alpha-cristobalite SiO2 (101) surface, single silanol coverage 4.9 /nm², reaction O-H* + Ru(EtCp)(dmpd) → O-Ru(dmpd)* + EtCpH (first ligand exchange; dmpd = 2,4-dimethylpentadienyl), surface cell area 1.63 nm² | transition-state theory on HSE06-D3(BJ)//r2SCAN+rVV10 (remark: r2SCAN+rVV10 missed its lab check on barriers; the products lie above the transition state) | log10 of the rate constant in s⁻¹ from the adsorbed state at 100 °C -13.5 | log10 of the rate constant in s⁻¹ from the adsorbed state at 200 °C -8.0 | log10 of the rate constant in s⁻¹ from the adsorbed state at 300 °C -4.4 | log10 of the rate constant in s⁻¹ from the adsorbed state at 400 °C -1.9
hydroxylated α-Al2O3(0001), with 15.3 bridging OH per nm², reaction O-AlMe2* + H2O2 → O-AlMe(OMe)* + H2O (oxidant's insertion; following O-H* + AlMe3 → O-AlMe2* + CH4; the grafted Al is bonded to one O and one OH of the surface), 1.37 nm² cell | transition-state theory on ωB97M-V//r2SCAN+rVV10 (remark: not checked against measurements) | log10 of the rate constant in s⁻¹ from the adsorbed state at 300 °C 6.2 | log10 of the rate constant in s⁻¹ from the adsorbed state at 400 °C 7.3